Calculated properties

Compound, Space group, Theory, Remark, Mixing energy relative to La2Cu4P3 and La2Cu4As3 in the I-4m2 structure [meV atom⁻¹]
La4Cu8As5P, C2, HSE06, doubtful: it includes the strain energy of another functional's geometry, 5.545